Computed values

Compound	Symmetry	Case	Method	Result
BiSbO2S	P-1	-	r2SCAN+D4	heat of formation -1.07 eV/atom
LiAl2TaO6	R3	(10-11) surface	DFT-r2SCAN	surface energy 1.67 J/m²
Mo3Au2Si6	Immm	-	DFT-r2SCAN	ρ 8.74 g/cm^3; crystal binding energy relative to isolated atoms 4.96 eV/atom; total density of states (TDOS) at EF 0.212 per eV per atom
orthorhombic TbSnGe	Cmcm	-	DFT-r2SCAN	ρ 8.12 g/cm^3; decomposition energy (negative if stable) -8 meV/atom; total density of states (TDOS) at EF 0.40 per eV per atom
LuMg2	Cmcm	compare: structure	RPBE against the same structure	RPBE energy relative to the lower-energy structure reported for its trial 25 meV/atom
orthorhombic MgScHfN₃	Imm2	-	DFT-r2SCAN	ρ 7.15 g/cm^3; decomposition energy (negative if stable) 2 meV/atom; crystal binding energy relative to isolated atoms 6.27 eV/atom
LiMg2InTe4	Pmn21	Sb on Te's site	the study of a defect (r2SCAN+rVV10, along one configuration coordinate)	acceptor-related photoluminescence bandwidth (room temperature) 0.33 eV; defect electron-phonon coupling strength (Huang-Rhys S) 14.3
rhombohedral Sc₂HfWOs₄	R3̄m	(0001)-oriented surface	DFT-r2SCAN	surface energy 2.99 J/m²
hexagonal Ta₉In₃N₄	P6₃/mcm	-	DFT-r2SCAN	decomposition energy (negative if stable) 41 meV/atom
ZrAg6Al2	I4/mmm	-	DFT-PBEsol	magnetic moment per atom 0.00 μ_B/atom
tetragonal NaNb₄In	P4/nmm	-	r2SCAN+rVV10	modulus of rigidity (G) 25 GPa; tensile modulus 66 GPa
trigonal MoB₄	P3̄m1	-	r2SCAN+rVV10	V/N 8.6 Å³/atom